DFT results

Crystal  Space group  Case  observed  Theory  Result
La3Y2LuO9  P3m1  neutral O vacancy (next to 6 La), 45-atom cell, from the pure elements  -  DFT-r2SCAN  formation energy E$_f$ 6.80 eV
InS  Pnnm  -  band gap = 2.07 eV (orthorhombic, 4.2 K)  TASK  calculated width of the largest electronic gap close to E$_F$ 2.336 eV; calculated E$_{LUMO}$ − E$_{HOMO}$ 2.336 eV
La$_6$SiP$_2$S$_3$  C2/m  V$_\text{S}^{0}$ center (site 2 of 2), 36-atom cell  -  vdW-DF3-opt2  N(E) within ~0.4 eV of E$_F$ 0.424 states/eV per atom
KLuO$_2$ (11-20) surface  P6$_3$/mmc  5.0 Å film  -  DFT-HSE06  ionisation energy 3.75 eV